Simulation summary

According to r2SCAN+rVV10, the reaction Hf(MeCp)2Me2 → Hf(MeCp)Me2* + MeCp* (Hf(MeCp)2Me2 = dimethylbis(methylcyclopentadienyl)hafnium) at a full inhibitor layer of aniline (bound by aniline → C6H6N* + ½ H2; 1.9 per nm²) on Ru(0001) (clean surface) (A = 1.57 nm² per cell) (remark: not checked against measurements; other bonds change too) has an energy of the adsorbed products relative to the separated reactants of -0.28 eV.
At the rev-vdW-DF2//r2SCAN+rVV10 level, the reaction Ru(EtCp)2 → C14H17Ru* + H* (by C-H scission; Ru(EtCp)2 = bis(ethylcyclopentadienyl)ruthenium) at a full inhibitor layer of butylphosphonic acid (bound by BuPO3H2 + OH* → PC4H10O3* + H2O; 3.4 per nm²), less one molecule per cell, on amorphous MoO$_3$, OH coverage 4.1 nm⁻² (native MoOx model) (A = 1.46 nm² per cell) (remark: not checked against measurements; its electronic state is in doubt; may be too low, as electrons probably enter the slab's coarsely sampled conduction band; one patch of a glass that a learned potential made; the reference layer relaxed to a lower form) shows an energy of the adsorbed products relative to the separated reactants of 0.23 eV.
According to rev-vdW-DF2//r2SCAN+rVV10, the reaction N-H* + MoO2Cl2 → N-MoO2Cl* + HCl at a full inhibitor layer of octylphosphonic acid (bound by OctPO3H2 + NH2* → PC8H18O3* + NH3; 4.3 per nm²) on a-Si$_3$N$_4$ with 4.3 NH$_2$/nm² and 4.3 NH/nm² (A = 1.16 nm² per cell) (remark: not checked against measurements; its edge-sharing tetrahedra may be unusually reactive; one patch of a glass that a learned potential made; other bonds change too; the slab has a lower form) has an overall reaction energy, separated reactants to separated products of 0.84 eV.
According to optB88-vdW//r2SCAN+rVV10, the reaction Ru(tmm)(CO)3 → Ru(tmm)(CO)2* + CO* (Ru(tmm)(CO)3 = tricarbonyl(trimethylenemethane)ruthenium) at a full inhibitor layer of acetone (bound by acetone → C3H5O* + ½ H2; 3.4 per nm²) on bare TiN(100) (1.78 nm² cell) (remark: not checked against measurements; its electronic state is in doubt; other bonds change too) has an energy of the adsorbed products relative to the separated reactants of 0.33 eV.
At the rev-vdW-DF2//r2SCAN+rVV10 level, the reaction Ge-H* + HfCl4 → Ge-HfCl3* + HCl on Ge(100)-(2×1), with one H on each dimer atom (1.28 nm² cell) (remark: not checked against measurements) shows an energy of the adsorbed products relative to the separated reactants of 0.72 eV, an overall reaction energy, separated reactants to separated products of 1.08 eV and a desorption energy of the gaseous by-product of 0.36 eV.
According to r2SCAN+rVV10, the reaction Ru(tmm)(CO)3 → Ru(tmm)(CO)2* + CO* (Ru(tmm)(CO)3 = tricarbonyl(trimethylenemethane)ruthenium) at a full inhibitor layer of (dimethylamino)trimethylsilane (bound by SiMe3(NMe2) → SiC5H14N* + H*; 2.7 per nm²) on clean CoSi$_2$(111) surface with Si-Co-Si trilayer termination (A = 1.10 nm² per cell) (remark: not checked against measurements; a spectator ligand has slipped on or left its metal) has an energy of the adsorbed products relative to the separated reactants of 1.30 eV.
At the HSE06-D3(BJ)//r2SCAN+rVV10 level, the reaction HfCl4 → HfCl3* + Cl* at a full inhibitor layer of 3-hexyne (bound by hexyne + H* → C6H11*; 2.8 per nm²) on Cu$_2$O(100) with 5.6×10¹⁴ cm⁻² bridging OH (copper native oxide model) (A = 1.43 nm² per cell) (remark: not checked against measurements; in the adsorbed product the ligand only bridges to the surface) shows an energy of the adsorbed products relative to the separated reactants of -1.70 eV.
At the optB88-vdW//r2SCAN+rVV10 level, the reaction HfCp(NMe2)3 → C11H22HfN3* + H* (by C-H scission; HfCp(NMe2)3 = (cyclopentadienyl)tris(dimethylamido)hafnium) on clean NiAl(110) (A = 0.92 nm² per cell) (remark: not checked against measurements) shows a ΔE, separated reactants → adsorbed products, annealed surface of -0.92 eV.
According to optB88-vdW//r2SCAN+rVV10, the reaction O-H* + SiH2I2 → O-SiH2I* + HI at a full inhibitor layer of (dimethylamino)trimethylsilane (bound by SiMe3(NMe2) + H* → SiC3H9* + C2H7N; 2.8 per nm²), less one molecule per cell, on amorphous SiO$_2$ film surface with an areal OH density of 4.1/nm² (A = 1.45 nm² per cell) (remark: not checked against measurements; one patch of a glass that a learned potential made; the slab has a lower form) has an energy of the adsorbed products relative to the separated reactants of -0.59 eV and an overall reaction energy, separated reactants to separated products of -0.36 eV.
According to r2SCAN+rVV10, the reaction [C6H6N]* + MoO2Cl2 → Cl* + [C6H6N]MoO2Cl at a full inhibitor layer of aniline (bound by aniline → C6H6N* + ½ H2; 3.5 per nm²) on (2×1) oxygen-covered W(110) surface (½ ML in threefold sites) (A = 1.70 nm² per cell) (remark: not checked against measurements) has an energy of the adsorbed products relative to the separated reactants of 0.00 eV and an overall reaction energy, separated reactants to separated products of 0.66 eV.
According to rev-vdW-DF2//r2SCAN+rVV10, the reaction RuO4 → RuO4* (between the inhibitors) at a full inhibitor layer of butyltrihydroxysilane (bound by Si(nBu)(OH)3 → SiC4H11O3* + ½ H2; 5.4 per nm²), less one molecule per cell, on bare Cu(111) (1.48 nm² cell) (remark: not checked against measurements; the inhibitors move aside, over an unknown barrier; the reference layer relaxed to a lower form) has an energy of the adsorbed products relative to the separated reactants of -1.04 eV.
At the RPBE//r2SCAN+rVV10 level, the reaction Ru(acac)3 → Ru(acac)2* + acac* (Ru(acac)3 = tris(acetylacetonato)ruthenium) on Pt(111) (clean surface) (A = 1.67 nm² per cell) (remark: not checked against measurements; a structure isn't fully relaxed; its electronic state is in doubt) shows a ΔE, separated reactants → adsorbed products, annealed surface of 2.27 eV.